| compound | symmetry | system | functional | remark | phonon frequency at 50% cumulative lattice thermal conductivity [THz] | phonon MFP at 50% thermal conductivity accumulation [nm] |
|---|---|---|---|---|---|---|
| gallium antimonide | - | Ga-site Sn (SnGa), +1 charge state, 1 × 10²⁰ defects per cm³, at 300 K within the relaxation time approximation, excluding scattering by free carriers | PBEsol (partly with r2SCAN force constants) + T-matrix and Boltzmann transport | the same calculation in r2SCAN missed its lab check on dopants that give free carriers; the defect's scattering is probably a little low; the host's gap nearly or wholly closes in this functional | 1.1 | 400 |
| germanium | - | substitutional Rh (RhGe), -1 charge state, 1 × 10²⁰ defects per cm³, at 300 K within the relaxation time approximation, excluding scattering by free carriers | PBEsol (partly with r2SCAN force constants) + T-matrix and Boltzmann transport | the same calculation in r2SCAN missed its lab check on dopants that give free carriers; rough, as its electronic state depends on the k-points; the host's gap nearly or wholly closes in this functional; the force constants are rough; sensitive to a small gap between the defect's levels | 2.1 | 60 |
| indium gallium zinc oxide | R3m, rhombohedral | vacancy on the O sublattice, ordered structure, O site coordinated by 1 Ga and 3 In, neutral charge state, defect concentration 1×10²⁰ cm⁻³, 300 K, RTA | r2SCAN + T-matrix and Boltzmann transport | this method missed its lab check; the real, disordered material conducts heat much less well; a lower structure may have been missed; this charge state may not be the stable one | 1.3 | 270 |
| diamond (carbon) | - | substitutional Nb (NbC), 300 K, defect conc. 1E20/cm3, q = -1, 2 unpaired e⁻, relaxation-time approx., excl. free-carrier scattering | HSE06 (partly with r2SCAN force constants) + T-matrix and Boltzmann transport | the same calculation in r2SCAN missed its lab check on dopants that give free carriers; leaves out scattering by the defect's spin or reorientation; from a small supercell, whose images affect the defect strongly | 10 | 200 |
| β-gallium oxide | C2/m, monoclinic | Ga-site W (WGa), octahedral Ga site, +3 charge state, phonon-carrier scattering neglected, defect concentration 1×10²⁰ cm⁻³, 300 K, RTA | HSE06 (partly with r2SCAN force constants) + T-matrix and Boltzmann transport | the same calculation in r2SCAN missed its lab check on dopants that give free carriers; the defect's scattering is probably a little low; the change in the bonds probably reaches beyond the atoms calculated | 2.3 | 25 |
| beta-silicon carbide | - | Si-site Ga (GaSi), -1 charge state, 1 × 10²⁰ defects per cm³, at 300 K within the relaxation time approximation, excluding scattering by free carriers | HSE06 (partly with r2SCAN force constants) + T-matrix and Boltzmann transport | the same calculation in r2SCAN missed its lab check on dopants that give free carriers; the defect's scattering is probably a little low; may not be converged in the phonon mesh | 2.7 | 1100 |
| zinc-blende InP | F-43m | Co on In's site, charge -1, 3 unpaired electrons, no free-carrier scattering, 1e20 defects/cm³, 300 K, relaxation-time approximation | PBEsol (partly with r2SCAN force constants) + T-matrix and Boltzmann transport | the same calculation in r2SCAN missed its lab check on dopants that give free carriers; the defect's scattering is probably a little low; leaves out scattering by the defect's spin or reorientation | 1.2 | 560 |
| MgO | Fm-3m | C on Mg's site, charge +2, C relaxed off the site, no free-carrier scattering, 1e20 defects/cm³, 300 K, relaxation-time approximation | HSE06 (partly with r2SCAN force constants) + T-matrix and Boltzmann transport | the same calculation in r2SCAN missed its lab check on dopants that give free carriers; the defect's scattering is probably a little low | 4.8 | 32 |